Crystal  Space group  Case  Theory  Remark  Result
C on O's site with added F near the interface of amorphous Al2O3 on amorphous InGaZnO4  -  1.2 Å into the amorphous InGaZnO4 from interface 1  TASK  one site in one model; a metastable level in HSE06; the glass itself may hold the carrier; includes a wider rearrangement of the stack; its depth differs with its charge; the same calculation in HSE06 missed its lab check  thermodynamic transition level ε(0/-1) relative to the valence band maximum of amorphous InGaZnO4 2.39 eV
zinc-blende GaP  F-43m  O on P's site next to a vacancy of Ga, charge 0, spin 1, about C3v symmetry, nucleus: P with 4 Ga at 2.36 to 2.37 Å, 3.91 Å from the atom with the most spin, mean of 3 alike  HSE06  the isotropic part lacks core polarization  isotropic ³¹P hyperfine coupling constant 10.7 MHz; ³¹P dipolar HFC A_dip (A∥ = A_iso + 2A_dip) 6.39 MHz
zirconium  #194  lanthanum diffusing by the vacancy mechanism, Zr-site substitutional–vacancy pair, vacancy also on the Zr site  r2SCAN  -  magnetic moment of La at the transition state 0.01 μ_B; relaxation volume at the saddle point -2.6 Å³; closest La-Zr contact in the saddle-point configuration 3.14 angstrom
Ta(110) at zero adsorbate coverage  -  etch step SF6(g) → F (on 2 Ta) + 4 F (each on 3 Ta) + SF (on 4 Ta) (SF6 breaking its S-F bond), A = 1.23 nm² per surface cell  transition-state theory on r2SCAN+rVV10  not checked against measurements  log10 r (r in s⁻¹ per free site) from the gas phase at 1 Torr, 250 °C 4.4; log10 r (r in s⁻¹ per free site) from the gas phase at 1 Torr, 600 °C 4.2
initially bare GaAs(110), after adsorbing 2.2 HBr per nm²  -  removal of one surface atom as GaBr(g), 1.35 nm² cell  rev-vdW-DF2//r2SCAN+rVV10  not checked against measurements; an upper bound  minimum removal energy over the sites sampled, any ligands coming from the surface 2.19 eV
O atom in an interstitial position near the boundary between orthorhombic Hf0.5Zr0.5O2(100) and amorphous Al2O3  -  4.1 Å into the amorphous Al2O3 from interface 1, bonded to 3 Al at charge 0, bonded to 3 Al at charge -2, Fermi level at the VBM of orthorhombic Hf0.5Zr0.5O2, against O2 molecules  r2SCAN  one site in one model; its depth differs with its charge; not checked against measurements  defect formation energy E_f for q = -1 2.61 eV
α-quartz SiO2(10-10) with 7.6 vicinal silanols per nm²  -  Cl atom (bonded to Zr; one of 4 alike) of intact adsorbed ZrCl4, coverage 0.76 per nm²  PBEsol ΔSCF on r2SCAN+rVV10 geometries  not checked against measurements  Cl 2p3/2 core-level shift (CLS) from the line of Cl bound to Zr in gas-phase ZrCl4 -1.27 eV
metallic silver  #225  zinc on a silver site at a coherent twin boundary (CTB) on (111)  r2SCAN (VASP)  -  relaxation volume far from the fault -8.4 Å³
amorphous InGaZnO_x (In/Ga/Zn molar ratio 1/1/4)  -  O atom (bonded to 4 Zn; 3.08 Å from the defect) at interstitial H (charge -1; as H on metal; nearest metals Zn at 1.6 Å, Ga at 2.2 Å, Ga at 2.6 Å, Ga at 3.0 Å and Zn at 3.1 Å)  LAK on r2SCAN geometries  such values missed their lab check; a learned potential made the glass; usually not the lowest form at this charge; includes a lasting rearrangement of the glass  ¹⁷O NMR quadrupolar coupling parameter C_Q -2.29 MHz
Al(N(CH3)2)2F* → Al(N(CH3)2)2* + F* on the Al/Ru-terminated RuAl(110) surface  -  -  optB88-vdW//rev-vdW-DF2  the same calculation in rev-vdW-DF2 missed its lab check  activation energy (E_a) relative to the adsorbed reactant state 1.24 eV; energy of the activated complex relative to the reactant in the gas phase -1.66 eV
zircon (ZrSiO4)  -  fluorine–lanthanum complex (F_O–La_Zr), charge -1, spin 1/2, about Cs symmetry, nucleus: Zr with 7 O at 2.14 to 2.35 Å and 1 F at 2.38 Å, with the most spin  r2SCAN on HSE06 geometries  hardly checked against measurements for such a metal; this charge is never the stable one; the orbital term is left out, and may be large; the isotropic part lacks core polarization; in a test radical the isotropic part was over 25% off the all-electron value  b(⁹¹Zr) (axial hf coupling, A∥ = a + 2b) 23.0 MHz
4H-carborundum  -  magnesium–oxygen complex (Mg_Si–O_i), 4H polytype, charge +1, spin 1/2, on the quasi-cubic site of Si, about C1 symmetry, nucleus: Si with 4 C at 1.86 to 1.88 Å, 1.86 Å from the atom with the most spin, the higher in isotropic coupling's size of 2 such  r2SCAN on HSE06 geometries  the isotropic part lacks core polarization  Fermi-contact hyperfine coupling a for silicon-29 26.4 MHz; silicon-29 dipolar hyperfine coupling constant (A∥ − A_iso)/2 0.79 MHz
reactant complex of the gas-phase oxidative addition IrCp(CO) + Cl2 → IrCpCl2(CO)  -  spin triplet  PW6B95-D3(BJ)//ωB97X-D3(BJ)  not checked against measurements; strong spin-orbit coupling is left out  H(298 K) − ΣH(free reactants, 298 K) -4.8 kJ mol⁻¹
amorphous In-Zn oxide (In:Zn = 1:3)  -  Zn atom (with a share of the trapped electrons; neighbours O at 1.92 and 1.94 Å; nearest metal Zn at 2.39 Å; 1.74 Å from the defect) at an O vacancy with one H 3.9 Å away (charge -1; as H on metal; the missing O was bonded to 1 In and 3 Zn; the metals nearest to the vacant site are Zn at 1.5 Å, Zn at 1.7 Å, Zn at 1.8 Å, Zn at 2.6 Å and Zn at 2.9 Å)  r2SCAN  a learned potential made the glass; metals trap two of the electrons, and in HSE06 such forms are almost never as stable as charge +1  defect-induced increase in the s-electron population of the atom's sphere 0.18
a-Al2O3/a-In3GaZn2O8 stack  -  O vacancy with added N (charge +3; spin moment 2 μB; 1.1 Å into the amorphous In3GaZn2O8 from the interface; nearest its centre are N at 0.0 Å, O at 1.2 Å and Al at 1.9 Å) in a stack  PBEsol on HSE06 geometries  atoms' shifts narrowly missed their lab check; one small model of the interface; includes a wider rearrangement of the stack; atoms move off their sites  initial-state O 1s binding energy shift due to the defect, for a single atom 1.2 Å from the defect centre 3.04 eV; initial-state Al 2p binding energy shift due to the defect, for a single atom 1.9 Å from the defect centre 1.00 eV; initial-state In 3d binding energy shift due to the defect, for a single atom 2.7 Å from the defect centre 0.60 eV; defect-induced O 1s core-level binding energy shift (initial-state approximation, single atom at 2.9 Å from the defect centre, lower-valued of 2 groups there) 0.58 eV; defect-induced ΔE_B(O 1s) (initial state, one atom 2.9 Å from the defect center, higher of 2 distinct values there) 0.72 eV; initial-state O 1s core-electron binding energy shift (ΔCEBE) induced by the defect on one atom lying 3.0 Å from its centre, the 3rd of 3 classes at that radius from highest to lowest value 0.24 eV
reaction HfHCpCl* → HfCpCl* + H* on Hf/N-terminated HfN(100)  -  -  rev-vdW-DF2  -  d(Hf–H) at the transition state for the bond being cleaved 3.34 angstrom; magnitude of the imaginary vibrational wavenumber at the saddle point, slab kept rigid 356 cm-1; transition-state net Bader charge of the adsorbate -0.66 e; ZPVE correction to the forward barrier height -0.07 eV
elementary step HI_ad → H_ad + I_ad on the Ir(111) surface in the presence of 2.9 coadsorbed CH2CHCH2 per nm²  -  lateral cell area: 1.03 nm²  r2SCAN+rVV10//rev-vdW-DF2  the same calculation in rev-vdW-DF2 missed its lab check on clean surfaces' barriers; any barrier to entering the layer is left out; no saddle, as the path falls straight to the products  E_max of the proposed path vs. gas-phase reactant -0.72 eV
β-Si3N4(0001) with 6.0 NH2 and 6.0 NH per nm²  -  band of the rock of NH2 bonded to Si (one mode per cell) at the reacting site before the step N-H* + N-HfCl3* → (N)2HfCl2* + HCl (earlier: HfCl4 binds at N-H and loses Cl as HCl), 1.5 nm² cell  r2SCAN+rVV10  not checked against measurements; less sure, as it couples to atoms that were held  IR intensity per cell from the dynamic dipole normal to the surface 0.9 km/mol
the reaction TiBr4* + H* → TiBr3* + HBr* on Si-terminated C54-TiSi2(111) precovered with 17.6 H per nm²  -  1.36 nm² cell  RPBE//rev-vdW-DF2  the layer has a lower arrangement that the search missed; the barrier may be too high, as the path starts above the reactants' lowest state; the surface itself rearranges; the layer rearranges into a higher form than its reference, and a lower one may exist; the search may have missed a lower arrangement of the layer; may include a further rebuilding of the surface; the path's real top is probably higher; only an estimate, as no saddle converged; it binds differently on the clean surface  coverage-induced shift of the transition-state energy from its clean-surface value, both relative to the gas phase 1.62 eV
cubic diamond (carbon)  -  beryllium–carbon complex (Be_C–C_i), charge -1, spin 1/2, about C1 symmetry, nucleus: C with 3 C at 1.51 to 1.53 Å and 1 Be at 1.65 Å, 2.25 Å from the atom with the most spin  HSE06  this charge is never the stable one  ¹³C isotropic hyperfine parameter a_iso 56.4 MHz; axial component b of the carbon-13 hyperfine tensor (A∥ = a + 2b) 6.91 MHz; net unpaired spin inside the atomic Voronoi polyhedron 0.061 electrons; PAW-sphere s spin population of the atom 0.008 electrons; p-orbital spin population in the atom's PAW sphere 0.035 electrons
hafnium zirconate  #7  aluminum–silicon complex (Al_Zr–Si_Hf), polar orthorhombic phase, Hf and Zr in alternate (001) planes, charge 0, spin 1/2, about C1 symmetry, nucleus: Hf with 7 O at 2.00 to 2.74 Å, 2.74 Å from the atom with the most spin  r2SCAN on HSE06 geometries  a lower, rearranged state exists  net unpaired spin inside the atomic Voronoi polyhedron -0.003 electrons
bare Ge(100)-p(2×2) surface with asymmetric dimers  -  one impact of a neutral 25 eV Ar atom, normal incidence, impact parameter 1.00 Å to Ge (1.6 Å below the top) and 1.57 Å to another Ge (3.0 Å below the top), slab at 0 K  r2SCAN molecular dynamics  one trajectory, not a mean  max. Ar depth relative to the highest host atom (positive below, negative above) 1.75 angstrom; minimum projectile–Ge separation during the impact 1.69 angstrom; maximum Ge recoil energy in the slab 6.21 eV
a bilayer of GaSe-type GaInSe2 (Se-Ga-In-Se from the bottom) on GaSe-type GaInSe2 (Se-In-Ga-Se from the bottom) in AbbA CbbC stacking  -  sites lettered from the bottom, anions in capitals  rev-vdW-DF2  not checked against measurements  E_v vs. top-surface vacuum level -5.845 eV; energy of the conduction band bottom with the top-side vacuum level set to zero -4.941 eV
monoclinic hafnium(IV) oxide  -  silicon–titanium complex (Si_Hf–Ti_Hf), charge -1, spin 1/2, about C1 symmetry, nucleus: O with 1 Ti at 2.01 Å and 2 Hf at 2.06 to 2.10 Å, 2.01 Å from the atom with the most spin  PBEsol on HSE06 geometries  -  ¹⁷O Fermi contact term 5.01 MHz; ¹⁷O dipolar hyperfine coupling T (A∥ = a_iso + 2T) -2.13 MHz; oxygen-17 quadrupole coupling constant (QCC) -1.10 MHz; net unpaired spin inside the atomic Voronoi polyhedron 0.011 electrons